First-principles data

GaSnBi (Cm); MS-B86bl; near-Fermi-level density of states (DOS, window half-width ≈ 0.4 eV): 0.470 states/eV per atom
monoclinic Tl2CuAsO4 (#4), Si dopant on an As site (SiAs), 1 in every 4 substituted; GW (G0W0@HSE06); theoretical maximum gap around the Fermi energy: 3.506 eV; theoretical occupied-unoccupied gap: 3.506 eV
hexagonal LaPdPb (#189), (10-10) slab, 13.4 Å thin film; SevenNet-l3i5 (machine-learned potential); surface energy σ: 0.72 J m-2
cubic TiBi (#198); WC; near-Fermi-level density of states (DOS, window half-width ≈ 0.4 eV): 0.745 states/eV per atom
delta-Cr, (001) slab, 12.9 Å thin film; DFT-r2SCAN; work function φ: 4.91 eV [expt.: Cr (phase not stated): work function = 4.5 eV (thermionic)]
MgNi2IrO6 (R3); SCAN0 (remark: doubtful); theoretical maximum gap around the Fermi energy: 1.351 eV; theoretical occupied-unoccupied gap: 1.351 eV; maximum spin magnetic moment on a single atom: 1.680 μ_B
monoclinic Ti2CuNiAl10 (#6); EAM (force field); G_Hill: 28.88 GPa; isotropic Young's modulus in the Voigt–Reuss–Hill (VRH) scheme: 76.93 GPa; maximum phonon frequency at Γ (simulation cell): 319.7 cm⁻¹; enthalpy of mixing ΔH_mix from the R3m end members TiCuAl5 and TiNiAl5: 0.500 meV/atom; VRH Poisson's ratio: 0.332; longitudinal wave speed cL in a polycrystal: 5.658 km/s
TaNi4Cu (F-43m), Pd substituting for Ni, 1 in 16; AM05; near-Fermi-level density of states (DOS, window half-width ≈ 0.4 eV): 0.714 states/eV per atom
InBi (Pmmn); DFT-HSE06; near-Fermi-level density of states (DOS, window half-width ≈ 0.2 eV): 0.389 states/eV per atom; mean magnitude of the group velocity on the Fermi surface: 12.20 10⁵ m/s
Ti2Pt, slab model of the (100) surface, ca. 8 Å thick; DFT-r2SCAN; work function φ: 3.70 eV
TeBr4 (P-1), neutral Te interstitial, 30-atom cell; PBEsol+D3(BJ); theoretical maximum gap around the Fermi energy: 1.158 eV; theoretical occupied-unoccupied gap: 1.158 eV
tetragonal Nb3B2 (#127), Cd dopant on a Nb site (CdNb) (12-fold site), 1 in every 18 substituted; WC; near-Fermi-level density of states (DOS, window half-width ≈ 0.4 eV): 0.349 states/eV per atom